* bixbyite In2O3 (space group Ia-3), Cu on In's site, on the In site with 6 O neighbours at a mean 2.18 Å, net spin 2 μB at charge 0 and 1 μB at charge -1, in a metastable form at charge -1: HISS + one-dimensional multiphonon theory with HSE06 coupling (remark: the host also self-traps holes; other routes probably dominate; such values missed their lab check badly, and real capture can be far faster) direct multiphonon hole capture cross-section at 300 K, charge state -1 3.1e-16 cm²
* scission of surface-bound CHOH into surface-bound CH and OH on Mo(321): RPBE//rev-vdW-DF2 reaction barrier measured from the adsorbed reactant 0.11 eV
* polar orthorhombic (Pca21) Hf0.5Zr0.5O2 with Ga on 12.5% of the cation sites and Nb on 12.5% of the cation sites, stress-free, one quasi-random Hf12Zr12Ga4Nb4O64 cell: r²SCAN+rVV10 one third of the trace of the static dielectric tensor at fixed strain 27.0, κ along the long axis a (static, fixed strain) 20.3, static dielectric constant along b at fixed strain 29.6, static relative permittivity ε_r along the polar c-axis at constant strain 30.9
* one zirconium atom on an unsupported 1T-phase PtSe₂ monolayer with one selenium vacancy on the upper side: rev-vdW-DF2 on r²SCAN+rVV10 geometries (remark: the same calculation in r2SCAN+rVV10 missed its lab check; a lower state that displaces an atom of the sheet isn't counted) adsorption energy at the most stable site, relative to the isolated atom (positive = bound) 7.54 eV, energy at the most stable site relative to an adatom on the pristine sheet -3.47 eV
* In-Ga-Zn oxide (amorphous, 3:1:1 metal atomic ratio), O atom (bonded to 1 Ga and 2 Zn; to 1 In, 1 Ga and 2 Zn without the defect; 3.01 Å from the defect) at an O vacancy (charge 0; the missing O was bonded to 2 In and 1 Zn; nearest metals In at 1.7 Å, Zn at 1.8 Å, In at 1.9 Å, In at 3.3 Å and Zn at 3.3 Å): DFT-r2SCAN (remark: such values missed their lab check; a learned potential made the glass; it may ionize in a larger cell; includes a lasting rearrangement of the glass) ¹⁷O quadrupole coupling C_Q (eQV_zz/h) -3.81 MHz, EFG asymmetry parameter η 0.38
* the aqueous cleavage of the Si-N bond of Si(NH2)2(OH)-NHSiH3 (a cluster model of silicon nitride) by water, 3 further explicit waters, in pure water, associative path: ωB97M-V/SMD//B3LYP-D4 (remark: this method missed its lab check) electronic energy change on forming the reactant complex from the isolated reactants -30.6 kJ mol⁻¹, electronic energy of TS1 (Si–O bond formation) relative to the isolated reactants 7.0 kJ mol⁻¹, electronic energy of adduct IM1 with respect to the separated reactants 2.8 kJ mol⁻¹, ΔE(TS2, 2 H transfers) relative to separated reactants 13.6 kJ mol⁻¹, relative electronic energy of the second intermediate (adduct, separated reactants set to zero) -71.1 kJ mol⁻¹, E_elec(TS3, H transfer) − ΣE_elec(isolated reactants) -26.0 kJ mol⁻¹
* neutral Cu atom interacting with a neutral W atom in vacuum, lowest-energy state found, zero impact parameter, as a function of c.m. collision energy: scalar-relativistic Hartree-Fock (remark: not checked against measurements; lacks spin-orbit coupling, which matters here) distance of closest approach r_0 at E = 1 eV 2.196 Å, distance of closest approach r_0 at E = 3 eV 1.955 Å, distance of closest approach r_0 at E = 10 eV 1.646 Å, distance of closest approach r_0 at E = 30 eV 1.358 Å, distance of closest approach r_0 at E = 100 eV 1.084 Å
* B2 RuSi: r²SCAN+rVV10//rev-vdW-DF2 in VASP formation energy -0.66 eV per atom [experimental value: RuSi (phase not stated): formation enthalpy = -67 kJ/mol (298 K)]
* α-cristobalite SiO₂(101) surface with 4.9 single silanol groups per nm², O atom (in C9H23HfN2O; bonded to C and Hf; accepting an H bond from O) of the adsorbed product of the step O-Hf(NEtMe)3* + iPrOH → O-Hf(NEtMe)2(OiPr)* + HNEtMe (earlier: Hf(NEtMe)4 binds at O-H and loses NEtMe as HNEtMe), areal coverage of 0.61 per square nanometer: r²SCAN ΔSCF on r²SCAN+rVV10 geometries (remark: its lab check passed, but had no case like this; the product may have lower forms) BE(O 1s) relative to E_vac of the surface prior to adsorption (single-line experimental calibration) 536.51 eV, O 1s core-level shift with respect to the substrate line -1.46 eV, O 1s core-level shift excluding final-state screening, relative to the same line of the substrate -0.71 eV, final-state relaxation term in BE(O 1s) − BE(substrate O 1s) -0.75 eV
* amorphous In-Zn oxide (In:Zn = 1:3), Zn atom (bonded to 4 O; 3.44 Å from the defect) at an O vacancy (charge +2; the missing O was bonded to 2 In and 2 Zn; nearest metals In at 2.1 Å, Zn at 2.6 Å, Zn at 2.6 Å, In at 2.7 Å and Zn at 3.2 Å): DFT-r2SCAN (remark: not checked against measurements; a learned potential made the glass; includes a lasting rearrangement of the glass; without the cell's charged background, about 0.2 eV higher per unit of positive charge; with the core hole its sign may differ) Zn 1s binding energy shift in the initial-state approximation, relative to the Zn mean in the pristine film 0.16 eV, defect-induced initial-state shift in the Zn 1s binding energy of the same atom 0.06 eV
* 2×1-reconstructed Si(100) slab with both atoms of every dimer singly Cl-terminated, C atom (in C2H5; bonded to 2 H and C, and to Si of the surface) of reacted GaEt3 (split into C4H10ClGa (with Cl from the slab, with no bond to the surface) and C2H5 (on Si)), areal coverage of 0.85 per square nanometer: r²SCAN on r²SCAN+rVV10 geometries (remark: other products may be lower) net Bader charge of the carbon atom in the ground state -0.67 e, final-state partial charge on C from Bader analysis, including the charge of the core hole -1.41 e, ΔN_Bader of the adsorbate (core-hole state minus ground state, overestimates charge transfer) 0.32
* the reaction OCHNCHO* → CHNCHO* + O* on Cu(111): harmonic transition-state theory on optB88-vdW//rev-vdW-DF2 (remark: the same calculation in rev-vdW-DF2 missed its lab check on barriers) log10 of the forward rate constant in s⁻¹ at 200 °C -10.7, log10 of the forward rate constant in s⁻¹ at 300 °C -6.5, log10 of the forward rate constant in s⁻¹ at 400 °C -3.6, log10 of the reverse rate coefficient in s⁻¹ per surface site at 300 °C, for unit coverages of the reacting species 9.8
* O-Hf3 dangling bond near the amorphous-HfO₂/monolayer-MoS₂ heterointerface, 2.0 Å into the amorphous HfO2 from interface 1, Fermi level at the VBM of monolayer MoS2, against H2 molecules: r²SCAN+rVV10 (remark: one site in one model; the carrier is trapped on other atoms nearby; not checked against measurements) formation energy in charge state 0, referenced to the H-passivated site 2.22 eV
* Al in place of Hf paired with a vacancy of O at the 180° domain wall on (100) in polar orthorhombic (Pca21) HfO2, with the tetragonal pattern reversed and the polar layers in register, charge +1, defect at (0, 0, 0) and (-0.25, -0.25, 0.25) of the non-polar parent's cell, 3-fold O site, one defect per 51 Å² of wall, wall moving with oxygen crossing the cation plane: PBEsol on r²SCAN+rVV10 geometries (remark: not checked against measurements; the wall slides freely from some places; a well on the path isn't counted; uncorrected for its images' field, which can attract the wall) overall energy barrier for the domain wall to pass the defect, easier direction 0.910 eV, overall energy barrier for the domain wall to pass the defect, harder direction 1.047 eV
* HNMe2 adsorbed on bare θ-TaN(0001), ending in Ta, molecular adsorption, coverage 1.12 nm⁻²: vdW-DF2 (remark: the same calculation in r2SCAN+rVV10 missed its lab check; the surface is metastable, as it has a lower form) adsorption energy E_ads (negative = exothermic) -1.07 eV
* InGaZnO₄ (amorphous), O atom (bonded to 2 In, 1 Ga and 1 Zn; 3.34 Å from the defect) at interstitial H (charge -1; as a hydroxyl; nearest metals Zn at 2.3 Å, Ga at 2.4 Å, Zn at 2.6 Å, Ga at 2.7 Å and Zn at 2.7 Å): HSE06 on r²SCAN geometries (remark: such values missed their lab check; a learned potential made the glass; the structure isn't a minimum in HSE06; it may ionize in a larger cell; metals trap two of the electrons, and in HSE06 such forms are almost never as stable as charge +1; includes a lasting rearrangement of the glass) ¹⁷O quadrupole coupling C_Q (eQV_zz/h) 3.81 MHz